Calculated properties

compound & space group & system & theory & result \\
\hline
NbTi2Sn2S10 & C2/m, #12 & - & HSE06+D3(BJ) & density of states within about 0.4 eV of the Fermi energy 0.133 states/eV per atom \\
Y4HfN5 & I4/m, #87 & - & HSE06 hybrid DFT & density of states within about 0.4 eV of the Fermi energy 0.121 states/eV per atom \\
SrHfCu4Al2 & P-6m2, #187 & neutral Hf_Cu center (11-fold site), supercell size: 32 atoms & DFT (PBEsol) & density of states within about 0.4 eV of the Fermi energy 0.544 states/eV per atom \\
B2 TiRu & - & Y_Ru center, 1 out of 16 & MS-PBEl & density of states within about 0.4 eV of the Fermi energy 0.450 states/eV per atom \\
Cu7P & Fm-3m & neutral Cu-on-P antisite, 32-atom cell & DFT (PBEsol) & density of states within about 0.4 eV of the Fermi energy 0.301 states/eV per atom \\
V12Al3Sn & Pmmm, #47 & - & DFT (PBEsol) & density of states within about 0.4 eV of the Fermi energy 1.316 states/eV per atom \\
Ta4Cr2C3 & P3m1, #156 & neutral v_Cr center (site 1 of 2), supercell size: 36 atoms & r2SCAN meta-GGA & density of states within about 0.4 eV of the Fermi energy 0.432 states/eV per atom \\
SrCu3O4 & Pm-3n, #223 & Sb_Cu center, 1 out of 12 & r2SCAN meta-GGA & density of states within about 0.4 eV of the Fermi energy 0.406 states/eV per atom \\
Cu11Sb3 & Pm & Pd substituting for Cu (site 6 of 6), 1 in 22 & r2SCAN meta-GGA & density of states within about 0.4 eV of the Fermi energy 0.253 states/eV per atom \\
Sr3YZn4 & P4/mmm & - & AM05 & density of states within about 0.4 eV of the Fermi energy 0.664 states/eV per atom \\
Zr2NiCu3Si4 & P-4m2 & Pd substituting for Cu (site 1 of 3), 1 in 12 & SOGGA & density of states within about 0.4 eV of the Fermi energy 0.280 states/eV per atom \\
TaWB2 & Pm, #6 & - & DFT (PBEsol) & density of states within about 0.4 eV of the Fermi energy 0.331 states/eV per atom; mixing enthalpy with respect to Cmcm WB and Cmcm TaB -15.50 meV per atom \\